Calculated properties

With HSE, we obtain for In₃Al₂P₂Sb₃ (No. 160) (-1.5% biaxial strain in the (0001) plane) a computed direct band gap of 0.323 eV.
Calculations on Na₂Cd₂SSe₂ (No. 12) with RS-DDH yield a computed direct band gap of 2.562 eV.
With HSE, we obtain for the thallium zirconium fluoride Tl₂ZrF₆ (No. 164) (+2% biaxial strain in the (0001) plane) a computed direct band gap of 6.342 eV.
Calculations on the rubidium palladium hydride Rb₂PdH₆ (No. 225) (-1.6% uniaxial strain along [110]) with M05-2X yield a computed direct band gap of 6.646 eV.